Q: What does PET-OMat-S (machine-learned potential) give for SiCP2 [P1]?
A: The total energy with respect to the Pmn21-ordered phase is -171.5 meV per atom.